First-principles data

r2SCAN+rVV10 run on restructured clean β-Ga2O3(010) after O-to-F exchange of 5.1 O nm⁻² at 2 F per O removed, 1.37 nm² supercell (remark: a rebuilt layer, which a real surface needn't reach) finished: Q_Bader (mean) of added F bound to 2 Ga = -0.74 e, average F–Ga bond length of added F bonded to 2 Ga = 1.904 Å
r2SCAN+rVV10 run on fluorinated rutile-type TiO2(110) (restructured, F in on-top and bridging positions) after a surface uptake of 5.2 HF nm⁻², 1.15 nm² supercell (remark: a rebuilt layer, which a real surface needn't reach; sensitive to the slab's thickness) finished: Q_Bader (mean) of added H bound to 1 O = 0.65 e, average H–O bond length of added H bonded to 1 O = 0.973 Å
r2SCAN+rVV10 run on (111) surface of cubic bixbyite In2O3, initially clean, following adsorption of 0.6 HF nm⁻², 1.78 nm² supercell finished: Q_Bader (mean) of added F bound to 2 In = -0.79 e, average F–In bond length of added F bonded to 2 In = 2.257 Å
r2SCAN+rVV10 run on rearranged model of OH-containing a-SiO2 with HF adsorbed at an areal density of 5.5 nm⁻², 1.45 nm² supercell (remark: a rebuilt layer, which a real surface needn't reach; one patch of a glass that a learned potential made) finished: Q_Bader (mean) of added H bound to 1 O = 0.65 e, average H–O bond length of added H bonded to 1 O = 1.003 Å
r2SCAN+rVV10 run on hydroxylated rutile SnO2(110), with 4.7 terminal OH and 4.7 bridging OH per nm², after replacing 7.0 OH per nm² by F, 1.29 nm² supercell (remark: sensitive to the slab's thickness) finished: Q_Bader (mean) of added F bound to 1 Sn = -0.72 e, average F–Sn bond length of added F bonded to 1 Sn = 1.924 Å
r2SCAN+rVV10 run on rearranged configuration of clean monoclinic HfO2(001) after HF adsorption at 2.8 molecules/nm², 1.05 nm² supercell (remark: a rebuilt layer, which a real surface needn't reach) finished: Q_Bader (mean) of added H bound to 1 O = 0.61 e, average H–O bond length of added H bonded to 1 O = 0.968 Å
r2SCAN+rVV10 run on β-Si3N4(0001) with 6.0 F and 6.0 NH per nm², after adsorbing 5.3 HF per nm², 1.50 nm² cell (remark: a rebuilt layer, which a real surface needn't reach) finished: Q_Bader (mean) of added F bound to 1 Si = -0.87 e, average F–Si bond length of added F bonded to 1 Si = 1.584 Å
r2SCAN+rVV10 run on F/NiSi(010) (coverage 10.6 atoms nm⁻², clean starting surface, Pnma cell with b shortest), 1.13 nm² supercell (remark: a rebuilt layer, which a real surface needn't reach; the starting surface has a lower form) finished: Q_Bader (mean) of added F bound to 1 Si = -0.86 e, average F–Si bond length of added F bonded to 1 Si = 1.588 Å
r2SCAN+rVV10 run on AlN(10-10) from a bare start, with 4.3 N per nm² substituted, each by 3 F, 0.93 nm² supercell (remark: a rebuilt layer, which a real surface needn't reach) finished: Q_Bader (mean) of added F bound to 2 Al = -0.92 e, average F–Al bond length of added F bonded to 2 Al = 1.824 Å
r2SCAN+rVV10 run on OH/H-terminated Si(100)-(2×1), one OH and one H per dimer with the OH all on one side of the row, with 1.7 OH per nm² replaced by F, 1.18 nm² supercell finished: Q_Bader (mean) of added F bound to 1 Si = -0.88 e, average F–Si bond length of added F bonded to 1 Si = 1.616 Å
r2SCAN+rVV10 run on initially bare Mo(100), after adsorbing 10.1 F per nm², 0.79 nm² cell (remark: r2SCAN+rVV10's magnetism here may be an artefact) finished: Q_Bader (mean) of added F bound to 2 Mo = -0.70 e, average F–Mo bond length of added F bonded to 2 Mo = 2.111 Å
r2SCAN+rVV10 run on a rearranged form of fluorinated monoclinic ZrO2(-111), with F, after replacing 4.5 O per nm² by 2 F each, 1.33 nm² cell (remark: a rebuilt layer, which a real surface needn't reach) finished: average Bader charge of added F bonded to 3 Zr, at least one of which lies more than 0.6 Å above it = -0.79 e, ⟨d(F–Zr)⟩ for added F with 3-fold Zr coordination and at least one bonded Zr more than 0.6 Å above it = 2.299 Å
r2SCAN+rVV10 run on initially clean Ge(100)-p(2×2) with buckled dimers after adsorption of 12.5 H atoms per nm², 1.28 nm² supercell (remark: a rebuilt layer, which a real surface needn't reach) finished: Q_Bader (mean) of added H bound to 1 Ge = -0.31 e, average H–Ge bond length of added H bonded to 1 Ge = 1.532 Å
r2SCAN+rVV10 run on TiN(100) from a bare start, with 2.8 N per nm² substituted, each by 3 F, 0.71 nm² supercell (remark: a rebuilt layer, which a real surface needn't reach) finished: Q_Bader (mean) of added F bound to 2 Ti = -0.75 e, average F–Ti bond length of added F bonded to 2 Ti = 2.014 Å
r2SCAN+rVV10 run on restructured, hydroxylated h-La2O3(0001) surface bearing OH, after uptake of 0.8 HF molecules per nm², 1.20 nm² supercell (remark: a rebuilt layer, which a real surface needn't reach) finished: Q_Bader (mean) of added H bound to 1 O = 0.53 e, average H–O bond length of added H bonded to 1 O = 0.962 Å
r2SCAN+rVV10 run on wurtzite-type ZnO(0001) after fluorination to 5.6 bridge-bonded F nm⁻² and subsequent adsorption of 5.5 HF nm⁻², 1.08 nm² supercell (remark: a rebuilt layer, which a real surface needn't reach; the polar slab has an unscreened field) finished: Q_Bader (mean) of added H bound to 1 O = 0.57 e, average H–O bond length of added H bonded to 1 O = 0.963 Å
r2SCAN+rVV10 run on otherwise bare amorphous Al2O3 slab carrying 14.4 adsorbed HCl per nm², 1.11 nm² supercell (remark: a rebuilt layer, which a real surface needn't reach; one patch of a glass that a learned potential made) finished: Q_Bader (mean) of added Cl bound to 1 Al = -0.81 e, average Cl–Al bond length of added Cl bonded to 1 Al = 2.189 Å
r2SCAN+rVV10 run on H adsorbed on clean InP(110), coverage 4.1 nm⁻², 1.47 nm² supercell finished: Q_Bader (mean) of added H bound to 1 P = -0.50 e, average H–P bond length of added H bonded to 1 P = 1.417 Å
r2SCAN+rVV10 run on bare Al(111) following oxygen adsorption, 7.3 × 10¹⁴ cm⁻² O added, 0.83 nm² supercell finished: average net Bader charge of O adatoms in fcc hollows, each bound to 3 Al = -1.81 e, avg. O-Al bond length (fcc hollow, added O bonded to 3 Al) = 1.815 Å
r2SCAN+rVV10 run on OH-terminated 4H-SiC(0001) (one OH per surface Si) with 6.1 OH/nm² replaced by Cl, 0.98 nm² supercell (remark: on the hexagonally stacked one of this polytype's two terraces; the starting surface has a lower form) finished: Q_Bader (mean) of added Cl bound to 1 Si = -0.77 e, average Cl–Si bond length of added Cl bonded to 1 Si = 2.051 Å
r2SCAN+rVV10 run on Cl adsorbed on clean GaAs(110), coverage 8.9 nm⁻², 1.35 nm² supercell (remark: a rebuilt layer, which a real surface needn't reach) finished: Q_Bader (mean) of added Cl bound to 2 Ga = -0.61 e, average Cl–Ga bond length of added Cl bonded to 2 Ga = 2.383 Å
r2SCAN+rVV10 run on bare Cu(110) following nitrogen adsorption, 5.6 × 10¹⁴ cm⁻² N added, 0.72 nm² supercell (remark: a rebuilt layer, which a real surface needn't reach) finished: Q_Bader (mean) of added N bound to 4 Cu = -1.16 e, average N–Cu bond length of added N bonded to 4 Cu = 1.844 Å
r2SCAN+rVV10 run on TaN(100) slab (cubic polymorph), initially bare, with F surface coverage of 15.6 atoms per square nanometre, 0.77 nm² supercell (remark: a rebuilt layer, which a real surface needn't reach; r2SCAN+rVV10's magnetism here may be an artefact; the slab may be too thin; the starting surface has a lower form) finished: average Bader charge of added F bonded to 2 Ta, at least one of which lies more than 0.6 Å above it = -0.77 e, ⟨d(F–Ta)⟩ for added F with 2-fold Ta coordination and at least one bonded Ta more than 0.6 Å above it = 2.085 Å
r2SCAN+rVV10 run on bare Ni(100) following nitrogen adsorption, 1.0 × 10¹⁴ cm⁻² N added, 0.96 nm² supercell (remark: its electronic state is in doubt) finished: Q_Bader (mean) of added N bound to 5 Ni = -1.06 e, average N–Ni bond length of added N bonded to 5 Ni = 1.908 Å